DFT results

crystal  space group  system  method  result  measured
Zr2NbPd  P4/mmm  -  PBEsol  bulk modulus 141 GPa  -
CsCl-type TiRu  -  +4.5% shear, axes [001] and [110]  HSE06  calculated band gap 0.00 eV  unstrained TiRu (B2, Pm-3m): band gap = 0 eV (a metal, no gap)
CsGeSbCl6  P312  -  PBEsol  electron effective mass 0.81 electron masses  -
TaCuAl  Imma  -  MACE-MPA-0 (machine-learned potential)  bulk modulus 190 GPa  -